| formula | symmetry | case | functional | remark | result |
|---|---|---|---|---|---|
| a-HfO$_2$-coated a-InGaZn$_4$O$_7$ | - | O vacancy with added N (charge +2; spin moment 1 μB; 0.6 Å into the amorphous HfO2 from the interface; nearest its centre are N at 0.0 Å, O at 1.4 Å and Ga at 2.0 Å) in a stack | PBEsol on HSE06 geometries | atoms' shifts narrowly missed their lab check; one small model of the interface; includes a wider rearrangement of the stack | initial-state contribution to the defect-induced O 1s binding-energy shift ΔE$_B$ of an individual atom 3.2 Å from the defect center (algebraically lower of 2 distinct shifts at that distance) 0.17 eV; initial-state O 1s core-level shift (CLS) in binding energy due to the defect for a single atom at 3.2 Å from its centre (higher in value of 2 inequivalent sites there) 0.29 eV; change in initial-state Hf 4f binding energy caused by the defect at one atom 3.3 Å from its centre 0.13 eV; change in initial-state O 1s binding energy caused by the defect at one atom 3.3 Å from its centre 0.30 eV |
| cubic Y2O3 | Ia-3 | Si on Y's site next to a vacancy of Y, charge -1, spin 1/2, on the Y site with 6 O at a mean 2.28 Å and the Y site with 6 O at a mean 2.28 Å, about C1 symmetry, nucleus: Y with 6 O at 2.24 to 2.33 Å, 4.96 Å from the atom with the most spin | HSE06 hybrid DFT | this charge is never the stable one | site spin magnetisation (Voronoi-cell integration) 0.001 electrons; p contribution to the site's PAW-sphere spin magnetisation 0.002 electrons; d contribution to the site's PAW-sphere spin magnetisation 0.001 electrons |
| amorphous indium zinc oxide with an atomic In:Zn ratio of 1:5 | - | O atom (bonded to 2 In and 2 Zn; 3.70 Å from the defect) at an O vacancy (charge +2; the missing O was bonded to 4 Zn; nearest metals Zn at 1.9 Å, Zn at 1.9 Å, Zn at 2.1 Å, Zn at 2.3 Å and Zn at 3.4 Å) | LAK on r2SCAN geometries | such values missed their lab check; a learned potential made the glass; includes a lasting rearrangement of the glass | ¹⁷O quadrupolar coupling constant C_Q -2.37 MHz |
| S substituting for Si at the coincidence interface of tetragonal MoSi2(110) with N-terminated wurtzite AlN(000-1) | - | substituting on the most compressed Si site, one solute atom per 0.71 nm², matched at 4:9 surface cells, rotated by 0.1°, AlN strained by -2.8% and -3.1% | r2SCAN meta-GGA | not checked against measurements; an idealized interface, with no sites tried inside the AlN | segregation energy E$_{seg}$ (zero: solute substituting in bulk MoSi$_2$, negative: bound) -1.03 eV |
| amorphous oxide with a metal composition of In:Ga:Zn = 2:3:1 | - | In atom (bonded to 5 O; to 6 O without the defect; 2.50 Å from the defect) at an O vacancy holding one H (charge +1; as H on metal; the missing O was bonded to 2 In and 2 Ga; nearest metals In at 2.1 Å, Ga at 2.2 Å, Ga at 2.4 Å, In at 2.5 Å and Zn at 2.9 Å) | LAK on r2SCAN geometries | such values missed their lab check, which had only other elements; a learned potential made the glass | ¹¹⁵In NMR quadrupolar coupling parameter C_Q -254 MHz |
| monoclinic HfO$_2$ | - | substitutional carbon impurity at the oxygen site adjacent to a substitutional sulfur impurity at the oxygen site (C$_{\mathrm{O}}$–S$_{\mathrm{O}}$), charge +2, on the O site with 3 Hf at 2.04 to 2.14 Å, atom: C with 1 O at 1.53 Å, 1 S at 1.84 Å and 2 Hf at 2.16 to 2.30 Å, part of the defect | PBEsol ΔSCF on r2SCAN geometries | such values missed their lab check | C 1s core-level binding energy shift relative to interstitial C in charge state +4 -6.68 eV |
| Ru solute at the Σ7(321)[$\bar{1}$11] STGB of fcc Rh | - | site of lowest segregation energy, one solute atom per 0.81 nm² | r2SCAN meta-GGA | - | d$_{min}$(Ru-Rh) at the Ru solute 2.46 Å; Bader charge of the Ru solute 0.24 e; Hirshfeld magnetic moment of the Ru solute 0.00 μ_B; Voronoi atomic volume of segregated Ru 13.6 Å³ |
| amorphous indium gallium oxide with an atomic In:Ga ratio of 1:5 | - | O atom (bonded to 1 In and 2 Ga; 2.63 Å from the defect) at interstitial H (charge +1; as a hydroxyl; nearest metals Ga at 2.3 Å, Ga at 2.5 Å, Ga at 2.5 Å, Ga at 2.7 Å and Ga at 3.2 Å) | r2SCAN meta-GGA | such values missed their lab check; a learned potential made the glass | ¹⁷O quadrupolar coupling constant C_Q 5.60 MHz; asymmetry η$_Q$ of the quadrupole coupling tensor 0.25 |
| TaN (tantalum nitride) | P$\bar{6}$m2 | substitutional lithium impurity at the tantalum site (Li$_{\mathrm{Ta}}$) | r2SCAN meta-GGA | a structure wasn't relaxed in its final electronic state | partial charge on lithium from Bader analysis 0.87 e; μ(Li) 0.02 μ_B; relaxation volume -2.5 Å³; d$_{min}$(Li-N) 2.29 Å; d$_{min}$(Li-Ta) 2.81 Å |
| W$_2$C (tungsten carbide) | P$\bar{3}$1m | Ga impurity, Δμ$_i$ ≤ 0 and vacancy E$_f$ ≥ 0 as the only bounds on the rich limits, no limits from other compounds | optB86b-vdW on r2SCAN geometries | the same calculation in r2SCAN missed its lab check | equilibrium E$_a$ for W-vacancy-assisted diffusion from the ground-state site, W-rich 4.07 eV; equilibrium E$_a$ for W-vacancy-assisted diffusion from the ground-state site, C-rich 3.99 eV |
| Zn-decorated Σ3(112)/[1$\bar{1}$0] STGB in fcc-Ir | - | Ir-site substitution, solute areal density 1.38 nm⁻² | r2SCAN + Landauer transport | this method missed its lab check on pure metals' clean boundaries; may not be converged | solute-induced increase in specific grain boundary resistance 0.105 fΩ m²; RA 0.679 fΩ m²; mean electron reflection probability 57.5 %; areal Landauer conductance 0.8469 ×10¹⁵ S/m² |
| otherwise clean Ge(001)-2×1 | - | reaction F* + H* → HF(g) (recombinative desorption) at facing atoms of two dimer rows (Ge-F and Ge-H), 2.56 nm² cell | r2SCAN+rVV10 | - | change in activation barrier due to zero-point energy -0.10 eV; ZPE contribution to the reaction energy, taken to the separated products -0.01 eV |